crystal & system & functional & remark & ionization energy [eV] \\
\hline
GaTe (gallium monotelluride) & ultrathin sheet, uniaxial strain ε$_{yy}$ = +6%, y in-plane and ⊥ shortest lattice vector & r²SCAN & - & 5.5 \\
CaH$_2$O$_2$ & ultrathin sheet, biaxially strained in plane by +1.5% & GGA-PBE & - & 4.9 \\
ordered In$_{0.5}$Ga$_{0.5}$Se & ultrathin sheet, biaxially strained in plane by +1.5% & GGA-PBEsol & doubtful & 6.0 \\
As$_2$Sb$_2$SeS$_3$Te$_2$ & ultrathin sheet & GGA-PBE & doubtful & 5.9 \\
ordered GaSe$_{0.5}$S$_{0.5}$ & ultrathin sheet & GGA-PBEsol & doubtful & 6.1 \\
Bi$_2$CdSe$_4$ & ultrathin sheet & r²SCAN & - & 6.0 \\
ordered W$_{0.5}$Mo$_{0.5}$Se$_2$ & ultrathin sheet, biaxially strained in plane by -2.4% & GGA-PBE & - & 5.1 \\
MgO (magnesium monoxide) & ultrathin sheet & r²SCAN & - & 5.2 \\
Sb$_3$GaSe$_4$Te$_2$ & ultrathin sheet & PBE0@PBE & doubtful & 5.8 \\
HgCl$_2$ (corrosive sublimate) & ultrathin sheet & HSE06@PBE & - & 8.6 \\
PtSnSe$_2$S$_2$ & ultrathin sheet, biaxially strained in plane by +4.5% & GGA-PBE & - & 5.8 \\
ordered Mo$_{0.5}$W$_{0.5}$S$_2$ & ultrathin sheet & RPBE & - & 5.7 \\